Calculated properties

supported Au_2 cluster on a single layer of MoTe2, without surface reaction by rev-vdW-DF2 (remark: the same calculation in r2SCAN+rVV10 missed its lab check) => energy of the heaped or upright form relative to the flat-lying form -0.12 eV
2-atom tin cluster adsorbed on the α-cristobalite SiO2(101) surface bearing 2.4 trimethylsiloxy and 2.4 OH groups per nm², without surface reaction by PBEsol (remark: the same calculation in r2SCAN+rVV10 missed its lab check; may include a change of the surface itself; an atom lies within the surface) => energy of the heaped or upright form relative to the flat-lying form -0.13 eV
palladium cluster containing 6 atoms, supported on silver(111), without surface reaction by r2SCAN+rVV10 (remark: this method missed its lab check; rests on an intact structure that is metastable against reacting with the surface) => energy of the heaped or upright form relative to the flat-lying form 0.72 eV
4-atom bismuth cluster supported on monolayer SnS2 in the 1T phase, without surface reaction by HSE06+D3(BJ)//r2SCAN+rVV10 (remark: the same calculation in r2SCAN+rVV10 missed its lab check) => energy of the heaped or upright form relative to the flat-lying form -1.38 eV
a 2-atom Ni cluster on bare RuO2(110), unreacted with the surface by PBEsol (remark: the same calculation in r2SCAN+rVV10 missed its lab check; rests on an intact structure that is metastable against reacting with the surface; the slab's magnetism may be an artefact) => energy of the heaped or upright form relative to the flat-lying form 2.08 eV
Co cluster of 3 atoms on the Si(111) surface, each top Si site bearing a single CH3, without surface reaction by PBEsol (remark: the same calculation in r2SCAN+rVV10 missed its lab check; may include a change of the surface itself; an atom lies within the surface; the lowest form lies wholly beneath the top layer; the two forms lie at unlike depths, so it's no preference of shape; the flat form isn't level) => energy of the heaped or upright form relative to the flat-lying form 3.54 eV
supported Au_2 cluster on a single layer of MoSe2, without surface reaction by r2SCAN+rVV10 (remark: this method missed its lab check) => energy of the heaped or upright form relative to the flat-lying form -0.28 eV
a 4-atom Bi cluster on bare NiAl(110), unreacted with the surface by r2SCAN+rVV10 (remark: this method missed its lab check) => energy of the heaped or upright form relative to the flat-lying form 3.05 eV
a 4-atom Fe cluster on Ti(0001), unreacted with the surface by PBEsol (remark: the same calculation in r2SCAN+rVV10 missed its lab check; includes a change of the slab's own moment; the program warned about an electronic state; the slab's magnetism may be an artefact; its magnetic state differs between methods) => energy of the heaped or upright form relative to the flat-lying form 1.94 eV
a 5-atom Re cluster on bare rutile TiO2(110), unreacted with the surface by PBEsol (remark: the same calculation in r2SCAN+rVV10 missed its lab check; depends on the slab's thickness) => energy of the heaped or upright form relative to the flat-lying form -1.94 eV
2-atom Mn cluster on TiN(111) terminated by a complete F layer at the positions of the next N layer, without surface reaction by r2SCAN+rVV10 (remark: this method missed its lab check; its magnetic state differs between methods; an idealized termination) => energy of the heaped or upright form relative to the flat-lying form 0.40 eV
a 6-atom Sn cluster on bare TaC(100), unreacted with the surface by PBEsol (remark: the same calculation in r2SCAN+rVV10 missed its lab check; a larger cell may hold a lower, longer shape) => energy of the heaped or upright form relative to the flat-lying form 0.65 eV
2-atom Ta cluster on the β-Si3N4(10-10) surface terminated by 4.5 NH2 and 4.5 NH per nm², without surface reaction by HSE06+D3(BJ)//r2SCAN+rVV10 (remark: the same calculation in r2SCAN+rVV10 missed its lab check; may include a change of the surface itself; rests on an intact structure that is metastable against reacting with the surface; the flat form isn't level) => energy of the heaped or upright form relative to the flat-lying form -0.36 eV
adsorbed tungsten cluster of 5 atoms on clean RuAl(110), without surface reaction by PBEsol (remark: the same calculation in r2SCAN+rVV10 missed its lab check) => energy of the heaped or upright form relative to the flat-lying form -0.52 eV
6-atom palladium cluster supported on monolayer HfS2 in the 1T phase, without surface reaction by PBEsol (remark: the same calculation in r2SCAN+rVV10 missed its lab check; a larger cell may hold a lower, longer shape) => energy of the heaped or upright form relative to the flat-lying form 0.31 eV
supported Nb_5 cluster on a single layer of WS2, without surface reaction by rev-vdW-DF2 (remark: the same calculation in r2SCAN+rVV10 missed its lab check; the flat form isn't level) => energy of the heaped or upright form relative to the flat-lying form -1.58 eV